First-principles data

| crystal | case | theory | remark | result |
|---|---|---|---|---|
| AlP (F-43m) with Cd on 3.12% of the Al sites (7.6×10²⁰ cm⁻³) | periodic array of neutral dopants, at the undoped r2SCAN lattice | DFT-r2SCAN | not checked against measurements | (E_VBM − E_F)_SOC − (E_VBM − E_F)_noSOC for the rigid-band pristine host with the same number of holes 0.019 eV |
| C-doped cubic BN (F-43m) with 6.25% of the N sites substituted (5.3×10²¹ cm⁻³) | neutral dopants in a periodic supercell, undoped r2SCAN lattice parameters | DFT-r2SCAN | not checked against measurements | (E_VBM − E_F)_SOC − (E_VBM − E_F)_noSOC for the rigid-band pristine host with the same number of holes 0.007 eV |
| HfS2 (P-3m1) with Br on 2.08% of the S sites (6.2×10²⁰ cm⁻³) | bulk layered crystal, periodic array of neutral dopants, at the undoped r2SCAN+rVV10 lattice | r2SCAN on r2SCAN+rVV10 geometries | not checked against measurements | SOC correction to E_F − E_C in a rigid-band model of the pristine host at equal electron density 0.000 eV |
| BP (F-43m) with a substitutional magnesium concentration of 2.7×10²¹ cm⁻³ (6.25% of the boron sublattice) | neutral dopants in a periodic supercell, undoped r2SCAN lattice parameters | DFT-r2SCAN | not checked against measurements | (E_VBM − E_F)_SOC − (E_VBM − E_F)_noSOC for the rigid-band pristine host with the same number of holes 0.014 eV |
| S-doped InN (P63mc, 2.78% of N sites substituted, 8.9×10²⁰ cm⁻³) | neutral dopants in a periodic supercell, undoped r2SCAN lattice parameters | DFT-r2SCAN | not checked against measurements | SOC correction to E_F − E_C in a rigid-band model of the pristine host at equal electron density -0.002 eV |
| Zn-site-doped ZnSe (F-43m) with 3.4×10²⁰ Ga atoms per cm³ (1.56% of that sublattice) | neutral dopants in a periodic supercell, undoped r2SCAN lattice parameters | DFT-r2SCAN | not checked against measurements | SOC correction to E_F − E_C in a rigid-band model of the pristine host at equal electron density 0.003 eV |
| hydrogen-doped In2O3 (Ia-3) containing 4.8×10²⁰ cm⁻³ of substitutional H_O (1.04% of that sublattice) | neutral dopants in a periodic supercell, undoped r2SCAN lattice parameters | DFT-r2SCAN | not checked against measurements | SOC correction to E_F − E_C in a rigid-band model of the pristine host at equal electron density -0.001 eV |
| InSb (F-43m) with Ge on 1.56% of the Sb sites (2.3×10²⁰ cm⁻³) | periodic array of neutral dopants, at the undoped r2SCAN+rVV10 lattice | DFT-r2SCAN | not checked against measurements | (E_VBM − E_F)_SOC − (E_VBM − E_F)_noSOC for the rigid-band pristine host with the same number of holes 0.124 eV |
| Cl-doped anatase TiO2 (I41/amd) with 3.12% of the O sites substituted (1.8×10²¹ cm⁻³) | periodic array of neutral dopants, at the undoped r2SCAN lattice, site symmetry m | DFT-r2SCAN | not checked against measurements | SOC correction to E_F − E_C in a rigid-band model of the pristine host at equal electron density 0.000 eV |
| Mg-doped cubic BN (F-43m) with 6.25% of the B sites substituted (5.3×10²¹ cm⁻³) | neutral dopants in a periodic supercell, undoped r2SCAN lattice parameters | DFT-r2SCAN | not checked against measurements | (E_VBM − E_F)_SOC − (E_VBM − E_F)_noSOC for the rigid-band pristine host with the same number of holes 0.007 eV |